Simulation summary

## MoSSe (P6̄m2), -2.25% (0001) biaxial strain
GFN1-xTB (tight binding) results
remark: doubtful: it relaxed to a cell whose proportions differ from the given one's by over 8%
volume: 18.2 Å³ per atom

## FeMo₂ (P3̄m1), P3̄m1 configuration, 67% heteroatomic pairs
MS2 results
density of states within about 0.4 eV of the Fermi level: 0.758 states/eV per atom
spin polarisation near the Fermi level: 20.77 %
largest spin moment on one atom: 1.837 μB